Computed values

zinc-blende boron nitride, pair made of a C atom occupying a N lattice site and a Mg atom occupying a B lattice site, charge -1, spin 1/2, about C3v symmetry, nucleus: B with 4 N at 1.54 to 1.57 Å, 3.73 Å from the atom with the most spin, mean of 3 alike; DFT-HSE06 (remark: in a test radical the isotropic part was over 25% off the all-electron value); isotropic component of the boron-11 hyperfine interaction: 6.39 MHz; dipolar hyperfine coupling T of ¹¹B (A∥ = a$_{iso}$ + 2T): 1.37 MHz